Crystal & Symmetry & Case & Functional & Remark & Result & measured \\
\hline
1T-TiTe2 & - & Zn_Ti, sublattice concentration 1/9 & r2SCAN+D3(BJ) & - & lattice constant a 3.807 Å; c-axis length 6.489 Å; average of the 6 shortest interatomic distances from the doping site 2.805 Å; ΔV_atom/V_atom 0.496 % & - \\
LaPd2Ga & P63/mmc & (11-20) surface, 11.0 Å film & r²SCAN & - & workfunction 3.51 eV & - \\
monoclinic Bi4Se3SCl4 & Pm & - & PET-OMat-S+D3(BJ) (machine-learned potential) & - & formation enthalpy -0.81 eV atom⁻¹ & - \\
(110) tetragonal IrNi3CuAl5 surface & P4mm & 4.1 Å thick film & HSE & - & density of states within about 0.2 eV of the Fermi energy 0.425 states/eV per atom & - \\
HPbOI & Pnma & (010) surface, 10.4 Å film & sX-LDA & - & computed band gap 3.33 eV & - \\
(110) orthorhombic TaWN2 surface & Cmc2_1 & 8.1 Å thick film & BEEF-vdW & - & density of states within about 0.2 eV of the Fermi energy 0.424 states/eV per atom & - \\
monoclinic RhAsP & P2_1/c & - & TPSS & - & strong-absorption edge at α = 10 × 10⁴ cm⁻¹ 1.123 eV; reflectivity at 589 nm 48.97 %; n(589 nm) 5.084; optical constant k at λ = 589 nm 1.685; n(193 nm) 1.594; optical constant k at λ = 193 nm 2.370 & - \\
(010) monoclinic Al5NAs4 surface & Cm & 7.7 Å thick film & WC & - & electron affinity (EA) 4.07 eV & - \\
monoclinic PdTe5 & P2/m & In_Pd, sublattice concentration 1/4 & HSE & - & density of states within about 0.4 eV of the Fermi energy 0.332 states/eV per atom & - \\
(101) tetragonal Ag9Cu surface & P4/mmm & 11.3 Å thick film & GGA-PBEsol & - & density of states within about 0.2 eV of the Fermi energy 0.283 states/eV per atom & - \\
defect chalcopyrite HgAl2Te4 & - & Cd_Al (site 2 of 2), sublattice concentration 1/10 & r²SCAN & - & lattice constant a 6.198 Å; c-axis length 12.03 Å; average of the 4 shortest interatomic distances from the doping site 2.829 Å; ΔV_atom/V_atom 0.056 % & - \\
(101) tetragonal Ba2CaCu2ZnO6 surface & P4/mmm & 3.7 Å thick film & HSE & doubtful: it includes the strain energy of another functional's geometry & surface energy γ 0.62 J m⁻² & - \\
(110) tetragonal Y2ZrAs3 surface & I4/mmm & 11.3 Å thick film & HSE & - & computed band gap 0.00 eV & - \\
(0001) hexagonal Mg3BN3 surface & P6_3/m & 11.2 Å thick film & r²SCAN & - & electron affinity (EA) 2.56 eV & - \\
monoclinic Sr3Pd7Si2 & C2/m & neutral Sr_i, calculated in a cell of 36 atoms & GGA-PBEsol & - & density of states within about 0.4 eV of the Fermi energy 0.414 states/eV per atom & - \\
orthorhombic Mg2SbPO6 & Cmcm & - & GGA-PBEsol & - & V/N 12.1 Å^3/atom & - \\
Zr2Ru3PdSi3 & Amm2 & (010) surface, 10.9 Å film & r2SCAN+D3(BJ) & - & density of states within about 0.2 eV of the Fermi energy 0.570 states/eV per atom & - \\
(010) orthorhombic HfSn2GeO8 surface & Cmmm & 10.0 Å thick film & optB86b-vdW & doubtful: it includes the strain energy of another functional's geometry & surface energy γ 1.45 J m⁻² & - \\
orthorhombic Mg2RhIn3 & Pmma & neutral N_i, 24-atom supercell, elemental reference states & TM & doubtful: it includes the strain energy of another functional's geometry & E_f 1.19 eV & - \\
monoclinic YCuSe2 & P2_1/c & Sc_Y, sublattice concentration 1/8 & HSE & - & computed largest gap near EF 1.824 eV; computed energy of the lowest unoccupied state relative to the highest occupied state 1.824 eV & - \\
HT-TiPtGe & Pnma & - & PBEsol+DMFT & - & computed band gap 0.00 eV & - \\
(11-20) rhombohedral Ti2NAs surface & R3m & 6.3 Å thick film & GGA-PBEsol & - & surface energy γ 2.09 J m⁻² & - \\
(010) orthorhombic BeSiN2 surface & - & 5.7 Å thick film & HLE17 & - & ionization energy 7.91 eV & - \\
(10-10) trigonal Cs2Sb2Al2O7 surface & P-3m1 & 9.9 Å thick film & r²SCAN & - & ionization energy 3.79 eV & - \\
(001) orthorhombic VAlF5 surface & Immm & 11.3 Å thick film & PBEsol+U & - & magnetization M 0.43 μB per atom & - \\
monoclinic ordered Zn0.5Hg0.5S0.5Se0.5 & Cc & - & MACE-MPA-0 (machine-learned potential) & - & formation enthalpy -0.46 eV atom⁻¹ & - \\
hexagonal HoFe3B2 & P6/mmm & - & PET-OMat-S (machine-learned potential) & - & V/N 11.2 Å^3/atom & - \\
monoclinic Pb2HgS3 & C2/m & - & HSE & - & computed min. direct gap 1.760 eV & - \\
rhombohedral Al4C3 & - & - & DFT-LDA & - & computed largest gap near EF 1.300 eV; computed energy of the lowest unoccupied state relative to the highest occupied state 1.300 eV & band gap 2.0 eV (approximate value) \\
InGa6As3Sb4 & Imm2 & neutral Sb vacancy (site 1 of 4), 28-atom cell, from the pure elements & GGA-PBEsol & - & E_f 1.70 eV & - \\
YbZn11 & I41/amd & Ga substituting for Zn (site 1 of 3), 1 in 22 & GGA-PBEsol & - & substitutional energy 0.18 eV & - \\
rhombohedral LaFBrI & R3m & Te_I, sublattice concentration 1/7 & PBEsol+SOC & - & net spin magnetisation per cell 0.978 μB; largest local spin magnetic moment μ_spin 0.343 μB; magnitude of the largest atomic orbital magnetic moment 0.289 μB & - \\